Calculated properties

We ran DFT (r2SCAN) on a sheet of TiSnS4 and found that its conduction band minimum below the vacuum level is 6.38 eV.
When an isolated sheet of BiSbTe3 is calculated with DFT (PBE), the conduction band minimum below the vacuum level is 4.44 eV.
We ran DFT (PBEsol) on an isolated sheet of platinum selenide PtSe2 (+1.2% biaxial strain in its plane) and found that its conduction band minimum below the vacuum level is 4.39 eV.
When an isolated sheet of GeS (-1.2% biaxial strain in its plane) is calculated with DFT (PBEsol), the conduction band minimum below the vacuum level is 3.30 eV.